An ordered monolayer of the sulfonic acid C10H5F17O3S (R-SO3H → RSO3* + H*, R = 1H,1H,2H,2H-perfluorodecyl, H* on a surface anion) on bare (100)-oriented MgO surface (molecules packed at 2.84 per nm², 1 to a cell) was studied in r2SCAN+rVV10 on rev-vdW-DF2 geometries (remark: this kind of calculation missed its lab check; such changes were mostly too negative), where its change in work function on coating (the step in the vacuum level, with no band bending) equals 1.92 eV.

An ordered monolayer of the carboxylic acid C12H24O2 (R-COOH → RCOO* + H*, R = undecyl, H* on a surface anion) on bare GaN(10-10) (2.43 molecules per nm², 2 per cell) was studied in optB88-vdW on rev-vdW-DF2 geometries (remark: this kind of calculation missed its lab check; such changes were mostly too negative), where its change in work function on coating (the step in the vacuum level, with no band bending) equals -1.05 eV.

An ordered monolayer of the amine C6H7N (R-NH2 → RNH2*, R = phenyl) on bare (100)-oriented ZrN surface (molecules packed at 4.77 per nm², 2 to a cell) was studied in r2SCAN+rVV10 on rev-vdW-DF2 geometries (remark: this kind of calculation missed its lab check; such changes were mostly too negative; its size may be too small, as electrons may leak into the layer), where its change in work function on coating equals -0.73 eV.

An ordered monolayer of the thiol C2H6S (R-SH → RS* + ½ H2, R = ethyl) on clean Ir(111) (molecules packed at 3.93 per nm², 1 to a cell) was studied in r2SCAN+rVV10 on rev-vdW-DF2 geometries (remark: this kind of calculation missed its lab check; such changes were mostly too negative), where its change in work function on coating equals -1.99 eV.

Within optB88-vdW on rev-vdW-DF2 geometries, an ordered monolayer of the carboxylic acid C12H24O3 (R-COOH → RCOO* + H*, R = 11-hydroxyundecyl, H* on a surface anion) on bare monoclinic ZrO2(-111) substrate (molecules packed at 4.51 per nm², 2 to a cell) (remark: this kind of calculation missed its lab check; such changes were mostly too negative) is found to have a change in work function on coating (the step in the vacuum level, with no band bending) of -1.26 eV.

Within rev-vdW-DF2, an ordered monolayer of the sulfonic acid C10H5F17O3S (R-SO3H → RSO3* + ½ H2, R = 1H,1H,2H,2H-perfluorodecyl) on clean Al(111) (molecules packed at 3.63 per nm², 1 to a cell) (remark: this kind of calculation missed its lab check; such changes were mostly too negative; a thicker slab binds a little more weakly) is found to have a change in work function on coating of 0.73 eV.

Within optB88-vdW on rev-vdW-DF2 geometries, an ordered monolayer of the carboxylic acid C13H10O2 (R-COOH → RCOO* + ½ H2, R = biphenyl-4-yl) on clean Ni(111) (molecules packed at 3.21 per nm², 1 to a cell) (remark: this kind of calculation missed its lab check; such changes were mostly too negative; noisy by about 0.05 eV) is found to have a change in work function on coating of -1.24 eV.

Within BEEF-vdW on rev-vdW-DF2 geometries, an ordered monolayer of the sulfonic acid C8H18O3S (R-SO3H → RSO3* + H*, R = octyl, H* on a surface anion) on bare rutile SnO2(110) (4.66 molecules per nm², 2 per cell) (remark: this kind of calculation missed its lab check; sensitive to the slab's thickness; such changes were mostly too negative; not every molecule is bonded to the surface) is found to have a change in work function on coating (the step in the vacuum level, with no band bending) of -0.66 eV.

An ordered monolayer of the phosphonic acid C4H11O3P (R-PO(OH)2 → RPO3H* + ½ H2, R = butyl) on clean Rh(111) (molecules packed at 3.22 per nm², 1 to a cell) was studied in r2SCAN+rVV10 on rev-vdW-DF2 geometries (remark: this kind of calculation missed its lab check; such changes were mostly too negative), where its change in work function on coating equals -1.30 eV.

An ordered monolayer of the alkene C14H25F3 (Ge-H* + R-CH=CH2 → Ge-CH2CH2R*, R = 12,12,12-trifluorododecyl) on H-terminated Ge(100)-(2×1) (one H per dimer atom) (molecules packed at 3.13 per nm², 2 to a cell) was studied in BEEF-vdW on rev-vdW-DF2 geometries (remark: this kind of calculation missed its lab check; such changes were mostly too negative), where its change in work function on coating (the step in the vacuum level, with no band bending) equals 0.36 eV.

Within BEEF-vdW on rev-vdW-DF2 geometries, an ordered monolayer of the alcohol C4H10O (R-OH → RO* + ½ H2, R = butyl) on bare Cu(100) (4.51 molecules per nm², 2 per cell) (remark: this kind of calculation missed its lab check; such changes were mostly too negative) is found to have a change in work function on coating of -1.00 eV.

An ordered monolayer of the phosphonic acid C7H9O3P (R-PO(OH)2 → RPO3H* + H*, R = benzyl, H* on a surface anion) on bare anatase TiO2(101) (2.58 molecules per nm², 1 per cell) was studied in r2SCAN+rVV10 on rev-vdW-DF2 geometries (remark: this kind of calculation missed its lab check; such changes were mostly too negative; protons moved, so the layer isn't quite the equation's product), where its change in work function on coating (the step in the vacuum level, with no band bending) equals -0.34 eV.

An ordered monolayer of the phosphonic acid C12H27O3P (R-PO(OH)2 → RPO3H* + ½ H2, R = dodecyl) on clean Ru(0001) (molecules packed at 4.54 per nm², 2 to a cell) was studied in rev-vdW-DF2 (remark: this kind of calculation missed its lab check; such changes were mostly too negative), where its change in work function on coating equals -2.69 eV.

An ordered monolayer of C6H6O (R-OH → RO* + H*, R = phenyl, H* on a surface anion) on adsorbate-free β-phase Ga2O3(010) (molecules packed at 4.37 per nm², 3 to a cell) was studied in optB88-vdW on rev-vdW-DF2 geometries (remark: this kind of calculation missed its lab check; such changes were mostly too negative), where its change in work function on coating (the step in the vacuum level, with no band bending) equals -0.90 eV.

Within optB88-vdW on rev-vdW-DF2 geometries, an ordered monolayer of the amine C4H11N (R-NH2 → RNH2*, R = butyl) on bare CoSi2(111), ending in a Si-Co-Si trilayer (molecules packed at 3.28 per nm², 2 to a cell) (remark: this kind of calculation missed its lab check; such changes were mostly too negative; noisy by about 0.05 eV; not every molecule is bonded to the surface) is found to have a change in work function on coating of -2.15 eV.

An ordered monolayer of the thiol C6HF5S (R-SH → RS* + ½ H2, R = pentafluorophenyl) on clean Ta(110) (molecules packed at 3.72 per nm², 2 to a cell) was studied in r2SCAN+rVV10 on rev-vdW-DF2 geometries (remark: this kind of calculation missed its lab check; such changes were mostly too negative; a packing with broken molecules is lower, so the layer may not last), where its change in work function on coating equals -0.52 eV.

An ordered monolayer of the sulfonic acid C12H26O3S (R-SO3H → RSO3* + H*, R = dodecyl, H* on a surface anion) on bare tetragonal SrTiO3(001), SrO-ended (molecules packed at 3.3 per nm², 1 to a cell) was studied in optB88-vdW on rev-vdW-DF2 geometries (remark: this kind of calculation missed its lab check; such changes were mostly too negative), where its change in work function on coating (the step in the vacuum level, with no band bending) equals 1.19 eV.

An ordered monolayer of the thiol C6H6S (R-SH → RS* + H*, R = phenyl, H* on a surface anion) on bare (110)-oriented RuO2 surface (molecules packed at 5.1 per nm², 2 to a cell) was studied in r2SCAN+rVV10 on rev-vdW-DF2 geometries (remark: this kind of calculation missed its lab check; r2SCAN+rVV10's magnetism here may be an artefact; such changes were mostly too negative; without spin, though the layer may be magnetic), where its change in work function on coating equals -2.07 eV.

Within optB88-vdW on rev-vdW-DF2 geometries, an ordered monolayer of the thiol C6H6S (R-SH → RS* + H*, R = phenyl, H* on a surface anion) on bare AlN(10-10) (4.32 molecules per nm², 2 per cell) (remark: this kind of calculation missed its lab check; such changes were mostly too negative) is found to have a change in work function on coating (the step in the vacuum level, with no band bending) of -0.26 eV.